* cubic spinel Zn2GeO4: DFT (r2SCAN) F_vib(50 K) 66 meV per atom, F_vib(100 K) 64 meV per atom, F_vib(200 K) 56 meV per atom, F_vib(298 K) 40 meV per atom, F_vib(600 K) -46 meV per atom, F_vib(1000 K) -215 meV per atom
* ScVO4 in Cmcm, No. 63: DFT (r2SCAN) F_vib(50 K) 75 meV per atom, F_vib(100 K) 74 meV per atom, F_vib(200 K) 66 meV per atom, F_vib(298 K) 52 meV per atom, F_vib(600 K) -28 meV per atom, F_vib(1000 K) -187 meV per atom
* Zn2SnGeN4 in I-4, No. 82: DFT (r2SCAN) F_vib(50 K) 72 meV per atom, F_vib(100 K) 70 meV per atom, F_vib(200 K) 61 meV per atom, F_vib(298 K) 46 meV per atom, F_vib(600 K) -37 meV per atom, F_vib(1000 K) -202 meV per atom
* NaSm2IrO6 in P21/c, No. 14: DFT (r2SCAN) F_vib(50 K) 60 meV per atom, F_vib(100 K) 57 meV per atom, F_vib(200 K) 47 meV per atom, F_vib(298 K) 28 meV per atom, F_vib(600 K) -67 meV per atom, F_vib(1000 K) -250 meV per atom
* α-CaSiN2: DFT (r2SCAN) F_vib(50 K) 87 meV per atom, F_vib(100 K) 86 meV per atom, F_vib(200 K) 80 meV per atom, F_vib(298 K) 67 meV per atom, F_vib(600 K) -3 meV per atom, F_vib(1000 K) -149 meV per atom
* BiPO4 in P21/m: DFT (r2SCAN) F_vib(50 K) 82 meV per atom, F_vib(100 K) 80 meV per atom, F_vib(200 K) 68 meV per atom, F_vib(298 K) 51 meV per atom, F_vib(600 K) -37 meV per atom, F_vib(1000 K) -206 meV per atom
* Li3NbO4 in Pmn21, No. 31: DFT (r2SCAN) F_vib(50 K) 75 meV per atom, F_vib(100 K) 74 meV per atom, F_vib(200 K) 68 meV per atom, F_vib(298 K) 54 meV per atom, F_vib(600 K) -21 meV per atom, F_vib(1000 K) -174 meV per atom
* In2TeSe4 in I4/m, No. 87: r2SCAN+rVV10 F_vib(50 K) 22 meV per atom, F_vib(100 K) 16 meV per atom, F_vib(200 K) -11 meV per atom, F_vib(298 K) -49 meV per atom, F_vib(600 K) -209 meV per atom, F_vib(1000 K) -482 meV per atom
* Rb2PtF6 in P-3m1, No. 164: DFT (r2SCAN) F_vib(50 K) 44 meV per atom, F_vib(100 K) 40 meV per atom, F_vib(200 K) 22 meV per atom, F_vib(298 K) -6 meV per atom, F_vib(600 K) -131 meV per atom, F_vib(1000 K) -355 meV per atom
* CaAl2Sb2O7 in R32: DFT (r2SCAN) F_vib(50 K) 72 meV per atom, F_vib(100 K) 70 meV per atom, F_vib(200 K) 59 meV per atom, F_vib(298 K) 42 meV per atom, F_vib(600 K) -46 meV per atom, F_vib(1000 K) -216 meV per atom
* Sr10MgRu4O20 in I4/m: DFT (r2SCAN) F_vib(50 K) 55 meV per atom, F_vib(100 K) 53 meV per atom, F_vib(200 K) 42 meV per atom, F_vib(298 K) 22 meV per atom, F_vib(600 K) -78 meV per atom, F_vib(1000 K) -266 meV per atom
* K2BiInI6 in R3: r2SCAN+rVV10 F_vib(50 K) 8 meV per atom, F_vib(100 K) -5 meV per atom, F_vib(200 K) -47 meV per atom, F_vib(298 K) -101 meV per atom, F_vib(600 K) -313 meV per atom, F_vib(1000 K) -653 meV per atom
* Cu2HgO4 in I41/amd: DFT (r2SCAN) F_vib(50 K) 63 meV per atom, F_vib(100 K) 60 meV per atom, F_vib(200 K) 47 meV per atom, F_vib(298 K) 26 meV per atom, F_vib(600 K) -73 meV per atom, F_vib(1000 K) -260 meV per atom
* fluorite-type NbH2 in Fm-3m, No. 225: DFT (r2SCAN) F_vib(50 K) 163 meV per atom, F_vib(100 K) 162 meV per atom, F_vib(200 K) 156 meV per atom, F_vib(298 K) 146 meV per atom, F_vib(600 K) 95 meV per atom, F_vib(1000 K) -10 meV per atom
* AgFeO2 in C2/c: r2SCAN+U F_vib(50 K) 54 meV per atom, F_vib(100 K) 52 meV per atom, F_vib(200 K) 40 meV per atom, F_vib(298 K) 19 meV per atom, F_vib(600 K) -82 meV per atom, F_vib(1000 K) -274 meV per atom
* Y3In3ZrTe8 in R-3m: r2SCAN+rVV10 F_vib(50 K) 17 meV per atom, F_vib(100 K) 9 meV per atom, F_vib(200 K) -22 meV per atom, F_vib(298 K) -65 meV per atom, F_vib(600 K) -240 meV per atom, F_vib(1000 K) -533 meV per atom
* Ba2InAlTe5 in Cmc21: r2SCAN+rVV10 F_vib(50 K) 19 meV per atom, F_vib(100 K) 10 meV per atom, F_vib(200 K) -20 meV per atom, F_vib(298 K) -63 meV per atom, F_vib(600 K) -237 meV per atom, F_vib(1000 K) -527 meV per atom
* SrTaO3 in Pnma, No. 62: DFT (r2SCAN) F_vib(50 K) 57 meV per atom, F_vib(100 K) 54 meV per atom, F_vib(200 K) 42 meV per atom, F_vib(298 K) 22 meV per atom, F_vib(600 K) -79 meV per atom, F_vib(1000 K) -269 meV per atom
* Ba3PtSe2 in Immm: r2SCAN+rVV10 F_vib(50 K) 15 meV per atom, F_vib(100 K) 6 meV per atom, F_vib(200 K) -26 meV per atom, F_vib(298 K) -71 meV per atom, F_vib(600 K) -252 meV per atom, F_vib(1000 K) -552 meV per atom
* Mg3MnO4 in Pmmm, No. 47: r2SCAN+U F_vib(50 K) 67 meV per atom, F_vib(100 K) 67 meV per atom, F_vib(200 K) 61 meV per atom, F_vib(298 K) 48 meV per atom, F_vib(600 K) -27 meV per atom, F_vib(1000 K) -183 meV per atom
* Ca2Ag3TaO6 in C2/m, No. 12: DFT (r2SCAN) F_vib(50 K) 54 meV per atom, F_vib(100 K) 51 meV per atom, F_vib(200 K) 36 meV per atom, F_vib(298 K) 14 meV per atom, F_vib(600 K) -94 meV per atom, F_vib(1000 K) -294 meV per atom
* YMoN3 in P21/m, No. 11: DFT (r2SCAN) F_vib(50 K) 73 meV per atom, F_vib(100 K) 72 meV per atom, F_vib(200 K) 63 meV per atom, F_vib(298 K) 48 meV per atom, F_vib(600 K) -34 meV per atom, F_vib(1000 K) -198 meV per atom
* NdPd3S4 in Pm-3n: DFT (r2SCAN) F_vib(50 K) 36 meV per atom, F_vib(100 K) 32 meV per atom, F_vib(200 K) 14 meV per atom, F_vib(298 K) -14 meV per atom, F_vib(600 K) -142 meV per atom, F_vib(1000 K) -371 meV per atom
* In2BP3O12 in P63/m, No. 176: DFT (r2SCAN) F_vib(50 K) 99 meV per atom, F_vib(100 K) 97 meV per atom, F_vib(200 K) 89 meV per atom, F_vib(298 K) 76 meV per atom, F_vib(600 K) 3 meV per atom, F_vib(1000 K) -142 meV per atom
* Ag3Mg2PtO6 in C2/m, No. 12: DFT (r2SCAN) F_vib(50 K) 63 meV per atom, F_vib(100 K) 61 meV per atom, F_vib(200 K) 50 meV per atom, F_vib(298 K) 31 meV per atom, F_vib(600 K) -62 meV per atom, F_vib(1000 K) -241 meV per atom
* Rb2AgCl3 in Pnma, No. 62: r2SCAN+rVV10 F_vib(50 K) 18 meV per atom, F_vib(100 K) 10 meV per atom, F_vib(200 K) -20 meV per atom, F_vib(298 K) -61 meV per atom, F_vib(600 K) -234 meV per atom, F_vib(1000 K) -522 meV per atom
* Sc2Hf3N4 in P-3m1, No. 164: DFT (r2SCAN) F_vib(50 K) 61 meV per atom, F_vib(100 K) 59 meV per atom, F_vib(200 K) 50 meV per atom, F_vib(298 K) 33 meV per atom, F_vib(600 K) -57 meV per atom, F_vib(1000 K) -232 meV per atom
* Cu4O3 in I41/amd, No. 141: DFT (r2SCAN) F_vib(50 K) 57 meV per atom, F_vib(100 K) 55 meV per atom, F_vib(200 K) 41 meV per atom, F_vib(298 K) 20 meV per atom, F_vib(600 K) -83 meV per atom, F_vib(1000 K) -276 meV per atom
* EuNi2As2 in I4/mmm, No. 139: DFT (r2SCAN) F_vib(50 K) 26 meV per atom, F_vib(100 K) 21 meV per atom, F_vib(200 K) -1 meV per atom, F_vib(298 K) -34 meV per atom, F_vib(600 K) -180 meV per atom, F_vib(1000 K) -433 meV per atom
* Tl2Ni(H2P2O7)2·2H2O in P-1, No. 2: r2SCAN+U+rVV10 F_vib(50 K) 142 meV per atom, F_vib(100 K) 140 meV per atom, F_vib(200 K) 130 meV per atom, F_vib(298 K) 116 meV per atom, F_vib(600 K) 44 meV per atom, F_vib(1000 K) -95 meV per atom
* MgHg2Se2S in Cmc21: r2SCAN+rVV10 F_vib(50 K) 25 meV per atom, F_vib(100 K) 17 meV per atom, F_vib(200 K) -11 meV per atom, F_vib(298 K) -50 meV per atom, F_vib(600 K) -212 meV per atom, F_vib(1000 K) -487 meV per atom
* La5Ru3Al2 in I213, No. 199: DFT (r2SCAN) F_vib(50 K) 21 meV per atom, F_vib(100 K) 15 meV per atom, F_vib(200 K) -13 meV per atom, F_vib(298 K) -51 meV per atom, F_vib(600 K) -214 meV per atom, F_vib(1000 K) -490 meV per atom